Calculated properties

crystal; space group; theory; long-wavelength refractive index; ion-clamped dielectric constant; real part of the complex refractive index at 589 nm; Δn(λ → ∞); birefringence at 589 nm; Abbe number Vd
monoclinic Rb2SrPbCl6; P21/c; r²SCAN+rVV10 shifted to the HSE06 gap; 1.72; 2.97; 1.76; 0.008; 0.008; 31